First-principles data

PBEsol, quasi-harmonic to first order predicts that hafnium tin carbide MAX phase has a direction-averaged linear CTE at 300 K from PBEsol of 7.2 ×10⁻⁶ K⁻¹, a mean linear CTE (300–1000 K, PBEsol) of 8.0 ×10⁻⁶ K⁻¹, a PBEsol Grüneisen parameter γ at 300 K of 1.50 and an isochoric thermal pressure coefficient at 300 K calculated with the PBEsol functional of 3.18 MPa/K. In the lab, Hf2SnC (P63/mmc) shows a linear thermal expansion coefficient of 8.1 10⁻⁶/K (211 MAX phase, polycrystal, dilatometry). r2SCAN+U gives Ni4O8Sr (P-1) a theoretical smallest valence-to-conduction band separation at the same k-point of 0.78 eV. r2SCAN+rVV10 gives LiBiTe2 (R-3m) a mass per unit volume of 6.68 g/cc, a formation energy ΔEcp relative to the most competing phases of 6 meV per atom and a cohesive energy per atom of 2.90 eV atom⁻¹. r2SCAN, against HSE06's band edges predicts that interstitial Fe in InAlN2 (Pmc21) has an ionization energy of the deepest defect level, measured from the nearer band edge of 0.68 eV. r2SCAN+rVV10 gives L12 Cu3Pd (Pm-3m) a formation energy per atom of -0.10 eV atom⁻¹. r2SCAN predicts that MnRh6Zn5 (Cmmm) has a formation energy of the most stable exchange antisite pair of 0.06 eV. HSE06 predicts that ordered K0.5Na1.5Al2Se3 (C2/m) has a theoretical smallest valence-to-conduction band separation at the same k-point of 2.81 eV and a theoretical band gap including spin-orbit coupling of 2.64 eV. r2SCAN+rVV10 predicts that Cs2F5Pr (Pnma) has a bulk elastic modulus of 38 GPa.